Simulation summary

NaLiBa2Br6 [P21/c] | DFT-r2SCAN | E_g (r2SCAN, no SOC): 5.47 eV
MgPt2Sn2 [Pmmn] | DFT-r2SCAN | reflectance at 450 nm: 48 % | reflectance at 550 nm: 60 % | reflectance at 633 nm: 64 % | reflectance at 650 nm: 65 %
C14H8CuF4N4O4 [P-1] | r²SCAN+rVV10 | bulk/shear modulus ratio: 2.05 | P-wave velocity V_P: 3.77 km s⁻¹ | transverse wave speed c_T: 2.05 km s⁻¹ | Debye-averaged speed of sound: 2.29 km s⁻¹ | θ_Debye: 313 K | κ_min: 0.93 W m⁻¹ K⁻¹
HoB12 [Fm-3m] | DFT-r2SCAN (remark: metallic, and in good metals electrons carry most of the heat) | electronic thermal conductivity κ_e at 300 K estimated using the Wiedemann-Franz law: 79 W m⁻¹ K⁻¹ | bulk/shear modulus ratio: 1.06 | P-wave velocity V_P: 10.4 km s⁻¹ | transverse wave speed c_T: 6.74 km s⁻¹ | Debye-averaged speed of sound: 7.39 km s⁻¹ | θ_Debye: 1099 K | κ_min: 3.3 W m⁻¹ K⁻¹; vs observed: Debye temperature 886 K